Simulation summary

r2SCAN predicts that CaMgAgGa<sub>2</sub> (I-4m2) has a reflectance dip wavelength of 640 nm and a reflectivity at the bottom of the spectral dip of 55 %.

r2SCAN gives Nb<sub>2</sub>CrRu (P4/mmm) a reflectance dip wavelength of 460 nm and a reflectivity at the bottom of the spectral dip of 55 %.

r2SCAN predicts that TiIr<sub>2</sub>Al<sub>8</sub> (Immm) has a reflectance dip wavelength of 520 nm and a reflectivity at the bottom of the spectral dip of 45 %.

r2SCAN gives HfTi<sub>5</sub>Mn<sub>4</sub> (P4/mmm) a reflectance dip wavelength of 560 nm and a reflectivity at the bottom of the spectral dip of 47 %.

r2SCAN predicts that CuZn (C2/m) has a reflectance dip wavelength of 420 nm and a reflectivity at the bottom of the spectral dip of 49 %.

r2SCAN gives Sc<sub>3</sub>ZrPd<sub>4</sub> (R-3m) a reflectance dip wavelength of 440 nm and a reflectivity at the bottom of the spectral dip of 22 %.

r2SCAN predicts that EuZrAs<sub>2</sub> (R-3m) has a reflectance dip wavelength of 410 nm and a reflectivity at the bottom of the spectral dip of 32 %.

r2SCAN predicts that La2RhAg (R3m) has a reflectance dip wavelength of 440 nm and a reflectivity at the bottom of the spectral dip of 44 %.